Calculated properties

| compound | space group | system | method | remark | result |
|---|---|---|---|---|---|
| free-standing ZrO2 slab (parent phase: polar orthorhombic Pca21, orientation: (010), cation layers: 4) | - | polar axis c, bare | LDA on r2SCAN+rVV10 geometries | not checked against measurements; it may have no barrier to the lower form; only metastable | surface energy (mean of both faces) 1.9 J/m²; energy relative to the bulk monoclinic (P21/c) phase 839.2 meV per cation; magnitude of the difference between its faces' vacuum levels 0.00 eV |
| alpha-alumina | R-3c | aluminum-site ruthenium, charge 0, spin 1/2, about C3 symmetry, nucleus: O with 3 Al at 1.85 to 2.02 Å and 1 Ru at 2.03 Å, 2.03 Å from the atom with the most spin, mean of 3 alike | PBEsol on HSE06 geometries | - | isotropic ¹⁷O hyperfine coupling a -1.09 MHz; axial ¹⁷O hyperfine coupling b (A∥ = a + 2b) -4.36 MHz; quadrupole coupling eQVzz/h of ¹⁷O 2.86 MHz; net spin on the atom (in its Voronoi cell) 0.026 electrons |
| cubic lanthanum oxide | - | oxygen-site nitrogen | G0W0 from r2SCAN + r2SCAN relaxation energies | r2SCAN misplaces the host's 4f levels; a charge may not be stable; an unsure finite-size correction; the carriers may be the host's own; the host's gap may be too narrow; a doubtful quasiparticle; not converged with the cell's size; not checked against measurements | transition level above valence band (+5/+4) 0.05 eV |
| the aqueous cleavage of the Si-O bond of Si(OH)3-OAl(OH)2(H2O) (a cluster model of a silicate of Al) by HF2⁻ | - | 3 further explicit waters, etchant at 1 mol/L, associative path | ωB97M-V/SMD//B3LYP-D4 | this method missed its lab check; the metal has fewer neighbors than in many solids, so may react far more easily than its film; the metal may hold too few waters; forms with a further bridge, which can be much lower, were left out | Gibbs energy barrier at 25 °C (largest rise from the reactants or any minimum reached first) 62.5 kJ/mol; log10 of the Eyring rate per bond in s⁻¹ (25 °C, 1 mol/L of etchant) 1.8 |
| amorphous In-Ga-Zn oxide (In:Ga:Zn = 3:2:1) | - | In atom (bonded to 5 O and 1 H; to 6 O without the defect; 2.17 Å from the defect) at interstitial H (charge -1; as H on metal; nearest metals In at 1.8 Å, In at 2.2 Å, Zn at 2.8 Å, In at 3.2 Å and Ga at 3.4 Å) | r2SCAN | not checked against measurements; a learned potential made the glass; usually not the lowest form at this charge; without the cell's charged background, about 0.2 eV higher per unit of positive charge; with the core hole its sign may differ | initial-state In 1s binding-energy shift (relative to its element's mean in the defect-free film) 0.17 eV; initial-state In 1s binding-energy shift (relative to the same atom without the defect) -0.07 eV |
| NiSi(010) surface step Si2H6(ad) → SiH3SiH2(ad) + H(ad) (Ni/Si-terminated, cell edges b < a < c) | - | - | rev-vdW-DF2 | further bonds break past the saddle | Si-H distance in the transition state (breaking bond) 2.28 Å; magnitude of the transition state's imaginary frequency (rigid slab) 528 cm-1; net Bader charge on the adsorbate in the transition state 0.17 e; zero-point correction to the forward barrier -0.08 eV |
| rutile (titanium dioxide) | - | titanium-site nickel, charge +2, spin 1, about Cs symmetry, nucleus: O with 3 Ti at 1.93 to 2.04 Å, 2.75 Å from the atom with the most spin | HSE06 | a lower, rearranged state exists; the ground state is unsure | principal ¹⁷O hyperfine value (smallest in size) -0.38 MHz; principal ¹⁷O hyperfine value (middle in size) -6.28 MHz; principal ¹⁷O hyperfine value (largest in size) -7.71 MHz; core-polarization part of the isotropic ¹⁷O hyperfine coupling 3.44 MHz |
| adsorbate-free monoclinic HfO2(-111) | - | one impact of a neutral 50 eV Ar atom, incident at 75° from the normal, on a line that passes 1.67 Å from Hf 0.9 Å below the top and 1.94 Å from O 0.4 Å below the top, slab at 0 K, at the moment of the greatest force on the projectile | RPBE on r2SCAN geometries | not checked against measurements; one trajectory, not a mean | potential energy (relative to the slab at rest and the projectile far away) 6.53 eV |
| substitutional Hf on the W site in amorphous W36Si14N50 | - | mean over sites | RPBE on r2SCAN geometries | not checked against measurements; a learned potential made the glass; only 2 sites gave a value; sites were chosen for an easy hop of the host's atom | binding energy to a neighbouring W vacancy (positive if they attract) 0.35 eV; activation energy of the vacancy hop relative to W's own (barrier difference less binding) -0.81 eV |
| H-terminated Si(110) with one H per top-layer Si atom | - | etch step (*Si)(*SiH)Si(OH)2 + OH(g) → Si-O-Si, with the radical bridging the two atoms whose bond has parted (OH• breaking the Si-Si chain bond; once the site has reacted with 1 H2O), 1.25 nm² cell | r2SCAN+rVV10 | - | length of the new Si-O bond in the product 1.77 Å |
| outward N diffusion at RuAl(110) (Al/Ru termination) | - | the most weakly bound atom of an adsorbed layer of 5.3 N atoms/nm² (4 per cell), with the others left on the surface, from its most stable site up to 2.15 Å deep to that on the surface | rev-vdW-DF2 | not checked against measurements | overall barrier (without zero-point energy) 0.50 eV; zero-point correction to the barrier -0.02 eV; rate prefactor (300 °C) 7.3e+12 s⁻¹ |
| a shorted capacitor of wurtzite Al0.67Sc0.33N (0001) between Pt(111) electrodes | - | 8 cation planes thick, ordered alloy with zigzag chains of the rarer cation, fcc Pt strained to fit the film, abrupt single-domain model, polarized from bottom to top, with one added N atom in the layer of cation plane 2 from the bottom, one per 55 Å², neutral cell | r2SCAN+rVV10 | not checked against measurements | distance from the added N to the nearest Sc (after relaxation) 2.16 Å; distance from the added N to the nearest N (after relaxation) 1.39 Å; distance from the added N to the nearest Al (after relaxation) 1.86 Å |